Simulation summary

compound & space group & method & band gap by QSGW with the vertex [eV] & least direct gap by QSGW with the vertex [eV] \\
\hline
InSbS3 & Pnma & QSGW with the vertex & 2.44 & 2.59 \\